At the r²SCAN+rVV10 on rescaled rev-vdW-DF2 geometries level, Sb substituting for one Cu atom at a depth of 1.2 Å in Cu(110) (Sb shifts off the site during geometry optimization) (remark: the same calculation in rev-vdW-DF2 missed its lab check on pure metals) shows a substitutional incorporation energy (Sb source: gaseous SbH₃ minus 3/2 H₂, Cu sink: crystalline Cu) of -1.90 eV and a segregation energy ΔE_seg referenced to a like site 3.7 Å beneath the surface (negative values favour this site) of -1.29 eV.
At the BEEF-vdW on rescaled rev-vdW-DF2 geometries level, the Si-terminated C54-TiSi₂(111) surface with one Si atom at 0.6 Å depth replaced by Ag (lattice constants ordered a < b < c) (remark: the same calculation in rev-vdW-DF2 missed its lab check on pure metals; the clean surface is partly reconstructed; metastable, as a structure with a displaced host atom lies lower) shows a ΔE_sub (Ag from Ag(s), Si to Si(s)) of 0.95 eV and a segregation energy ΔE_seg referenced to a like site 4.4 Å beneath the surface (negative values favour this site) of -1.21 eV.
According to r²SCAN+rVV10 on rescaled rev-vdW-DF2 geometries, Ti substituting for one Rh atom at a depth of 4.0 Å in Rh(110) (remark: the same calculation in rev-vdW-DF2 missed its lab check on pure metals) has a ΔE_sub (Ti from Ti(s), Rh to Rh(s)) of -2.75 eV and a segregation energy ΔE_seg referenced to a like site 5.2 Å beneath the surface (negative values favour this site) of -0.10 eV.
According to r²SCAN+rVV10 on rescaled rev-vdW-DF2 geometries, Mg substituting for one Nb atom at a depth of 2.2 Å in Nb(110) (remark: the same calculation in rev-vdW-DF2 missed its lab check on pure metals) has a ΔE_sub (Mg from Mg(s), Nb to Nb(s)) of 1.10 eV and a segregation energy ΔE_seg referenced to a like site 4.6 Å beneath the surface (negative values favour this site) of 0.27 eV.
According to BEEF-vdW on rescaled rev-vdW-DF2 geometries, Al in place of one Rh atom 2.3 Å below the Al/Rh-terminated RhAl(110) surface (remark: the same calculation in rev-vdW-DF2 missed its lab check on pure metals) has a ΔE_sub (Al from Al(s), Rh to Rh(s)) of 1.95 eV.
At the RPBE on rescaled rev-vdW-DF2 geometries level, Co/Si-terminated CoSi₂(110) with one Co atom 1.9 Å below the surface replaced by B (remark: the same calculation in rev-vdW-DF2 missed its lab check on pure metals) shows a reaction energy for substituting B for Co, consuming BH₃(g) and releasing 3/2 H₂(g) and ferromagnetic Co(s) of 0.57 eV and a segregation energy ΔE_seg referenced to a like site 3.8 Å beneath the surface (negative values favour this site) of -0.25 eV.
At the rev-vdW-DF2 level, one zinc atom replacing titanium at a lattice site 4.2 Å below the terminating aluminum layer of the gamma-phase TiAl (110) surface (indexed on the four-atom unit cell) (remark: this method missed its lab check on pure metals) shows a ΔE_sub (Zn from Zn(s), Ti to Ti(s)) of 0.37 eV.
At the RPBE on rescaled rev-vdW-DF2 geometries level, Mo in place of one Ir atom 0.8 Å below the Si-terminated IrSi(011) surface (axes b < a < c) (remark: the same calculation in rev-vdW-DF2 missed its lab check on pure metals) shows a ΔE_sub (Mo from Mo(s), Ir to Ir(s)) of 1.56 eV and a segregation energy ΔE_seg referenced to a like site 3.5 Å beneath the surface (negative values favour this site) of 0.23 eV.
According to r²SCAN+rVV10 on rescaled rev-vdW-DF2 geometries, Ge in place of one W atom 3.1 Å below the W(100) surface (remark: the same calculation in rev-vdW-DF2 missed its lab check on pure metals) has a ΔE_sub (Ge from Ge(s), W to W(s)) of 1.06 eV and a segregation energy ΔE_seg referenced to a like site 4.6 Å beneath the surface (negative values favour this site) of -0.47 eV.
At the r²SCAN+rVV10 on rescaled rev-vdW-DF2 geometries level, Si in place of one Mo atom in the top plane of the Mo(110) surface (remark: the same calculation in rev-vdW-DF2 missed its lab check on pure metals) shows a ΔE_sub (Si from Si(s), Mo to Mo(s)) of -1.68 eV and a segregation energy ΔE_seg referenced to a like site 4.4 Å beneath the surface (negative values favour this site) of -1.19 eV.
At the r²SCAN+rVV10 on rescaled rev-vdW-DF2 geometries level, the As_Ru substitutional defect in the outermost plane of the stepped Ru(10-15) facet (remark: the same calculation in rev-vdW-DF2 missed its lab check on pure metals) shows a substitutional incorporation energy (As source: gaseous AsH₃ minus 3/2 H₂, Ru sink: crystalline Ru) of -3.25 eV and a segregation energy ΔE_seg referenced to a like site 3.9 Å beneath the surface (negative values favour this site) of -3.40 eV.
At the RPBE on rescaled rev-vdW-DF2 geometries level, one tin atom incorporated in MnP-type RhSi at the rhodium lattice site 0.5 Å below the (011) surface terminated by silicon (shortest axis b, longest axis c, tin relaxes out of the lattice site) (remark: the same calculation in rev-vdW-DF2 missed its lab check on pure metals) shows a formation energy of substitutional Sn on the Rh site (relative to bulk solid α-Sn and Rh) of 1.41 eV.
At the rev-vdW-DF2 level, the Al-terminated θ-CuAl₂(001) surface with one Al atom at 4.7 Å depth replaced by S (S shifts off the site during geometry optimization) (remark: this method missed its lab check on pure metals) shows a substitution energy of S for Al (S referenced to gas-phase H₂S minus H₂, Al to solid Al) of 0.41 eV.
At the RPBE on rescaled rev-vdW-DF2 geometries level, substitutional P on one Al site 5.7 Å below the Al-terminated NiAl(100) surface (remark: the same calculation in rev-vdW-DF2 missed its lab check on pure metals; the clean slab may be magnetic; run without spin, though it may be magnetic) shows a substitutional incorporation energy (P source: gaseous PH₃ minus 3/2 H₂, Al sink: crystalline Al) of 1.35 eV.
At the PBEsol on r²SCAN geometries level, Sn on Ti's site in amorphous Ti42Si8N50 (mean over sites) (remark: not checked against measurements; a learned potential made the glass) shows a substitution energy with bulk Sn and bulk Ti as reference states of 4.28 eV.
At the RPBE on rescaled rev-vdW-DF2 geometries level, Br substituting for one Pd atom at a depth of 1.9 Å in Pd(100) (Br shifts off the site during geometry optimization) (remark: the same calculation in rev-vdW-DF2 missed its lab check on pure metals; metastable, as the impurity lies over 1 eV lower away from the site) shows an energy to replace one palladium atom with bromine, referred to gaseous HBr less half a molecule of H₂ and to solid palladium of 1.47 eV and a segregation energy ΔE_seg referenced to a like site 3.9 Å beneath the surface (negative values favour this site) of -0.42 eV.
According to rev-vdW-DF2, Cu in place of one Nb atom 0.7 Å below the Si-terminated NbSi2(10-12) surface (remark: this method missed its lab check on pure metals) has a ΔE_sub (Cu from Cu(s), Nb to Nb(s)) of 1.59 eV and a segregation energy ΔE_seg referenced to a like site 4.1 Å beneath the surface (negative values favour this site) of -1.73 eV.
According to BEEF-vdW on rescaled rev-vdW-DF2 geometries, a single Ru-for-Mo substitution 0.6 Å under the terminating Si plane of Mo₃Si(110) (remark: the same calculation in rev-vdW-DF2 missed its lab check on pure metals) has a ΔE_sub (Ru from Ru(s), Mo to Mo(s)) of 0.08 eV and a segregation energy ΔE_seg referenced to a like site 4.1 Å beneath the surface (negative values favour this site) of -0.35 eV.
At the rev-vdW-DF2 level, substitutional S at the Sc site 2.6 Å below the Al/Sc-terminated Al₃Sc(111) surface (S shifts off the site during geometry optimization) (remark: this method missed its lab check on pure metals) shows a substitution energy of S for Sc (S referenced to gas-phase H₂S minus H₂, Sc to solid Sc) of 1.42 eV and a segregation energy ΔE_seg referenced to a like site 4.9 Å beneath the surface (negative values favour this site) of -0.84 eV.
At the r²SCAN+rVV10 on rescaled rev-vdW-DF2 geometries level, Ru in place of one Co atom 3.0 Å below the Co/Si-terminated CoSi(100) surface (remark: the same calculation in rev-vdW-DF2 missed its lab check on pure metals; the slab may have a lower magnetic state; the clean slab may be magnetic) shows an incorporation energy of Ru in place of Co with respect to crystalline Ru and ferromagnetic crystalline Co of 0.06 eV.
At the r²SCAN+rVV10 on rescaled rev-vdW-DF2 geometries level, Ti in place of one Mo atom 1.7 Å below the Si-terminated hexagonal MoSi2(10-11) surface (remark: the same calculation in rev-vdW-DF2 missed its lab check on pure metals) shows a ΔE_sub (Ti from Ti(s), Mo to Mo(s)) of -0.51 eV and a segregation energy ΔE_seg referenced to a like site 4.6 Å beneath the surface (negative values favour this site) of -0.24 eV.
According to BEEF-vdW on rescaled rev-vdW-DF2 geometries, a single Sn-for-Ta substitution 3.3 Å under the terminating Si plane of TaSi₂(10-12) (remark: the same calculation in rev-vdW-DF2 missed its lab check on pure metals; metastable, as a structure with a displaced host atom lies lower) has a formation energy of substitutional Sn on the Ta site (relative to bulk solid α-Sn and Ta) of 4.41 eV.
At the rev-vdW-DF2 level, Al in place of one Si atom 0.5 Å below the Si-terminated tetragonal WSi2(112) surface (remark: this method missed its lab check on pure metals) shows a ΔE_sub (Al from Al(s), Si to Si(s)) of -0.04 eV and a segregation energy ΔE_seg referenced to a like site 4.4 Å beneath the surface (negative values favour this site) of -0.22 eV.
According to RPBE on rescaled rev-vdW-DF2 geometries, In in place of one Ir atom in the top plane of the Ir(100) surface (remark: the same calculation in rev-vdW-DF2 missed its lab check on pure metals; the real surface reconstructs, unlike this one) has a substitutional incorporation energy (In source: gaseous InH₃ minus 3/2 H₂, Ir sink: crystalline Ir) of -3.10 eV and a segregation energy ΔE_seg referenced to a like site 3.8 Å beneath the surface (negative values favour this site) of -2.11 eV.